Computed values

With r²SCAN, we obtain for Mg2BaAs2 (space group #139) a calculated VBM–CBM gap of 0.96 eV.
With HSEsol, we obtain for Be7ZnCu15RbGe8Te32 (space group #1) a calculated VBM–CBM gap of 0.55 eV.
Calculations on HgCaCs2F6 (space group #146) with HSE06 yield a calculated VBM–CBM gap of 5.27 eV.
Calculations on Cs3SiB11H2 (space group #107) with r2SCAN+rVV10 yield a calculated VBM–CBM gap of 0.14 eV.
Calculations on Hf2SrNa2N4 (space group #166) with r²SCAN yield a calculated VBM–CBM gap of 0.00 eV.
Calculations on Al2HgSiAs4 (space group #82) with HSE06 with spin-orbit coupling yield a calculated VBM–CBM gap of 1.33 eV.
Calculations on MgTe (space group #136) with r²SCAN yield a calculated VBM–CBM gap of 3.08 eV. Measurements on MgTe (phase not stated) find a band gap of 3.49 eV.
With HSE06, we obtain for KScTeSe (space group R3m) a calculated VBM–CBM gap of 1.64 eV.
With HSE06, we obtain for Zn8Hg7EuSe8S8 (space group #160) a calculated VBM–CBM gap of 0.47 eV.
With HSE06, we obtain for In2SrAs2 (space group #194) a calculated VBM–CBM gap of 0.20 eV.
With HSE06, we obtain for KBa23Co7O40N (space group #5) a calculated VBM–CBM gap of 2.21 eV.
Calculations on Nb2TiS6 (space group #164) with r2SCAN+rVV10 yield a calculated VBM–CBM gap of 0.00 eV.
With HSE06, we obtain for BiYS3 (space group #198) a calculated VBM–CBM gap of 2.70 eV.
Calculations on Cs5As3O10 (space group C2/c) with DD-r2SCANH with spin-orbit coupling yield a calculated VBM–CBM gap of 7.57 eV.
With DD-RSH-CAM with spin-orbit coupling, we obtain for NaPtRhO4 (space group Pnma) a calculated VBM–CBM gap of 2.54 eV.
Calculations on In2Cu2TeS3 (space group #5) with HSE06 yield a calculated VBM–CBM gap of 1.05 eV.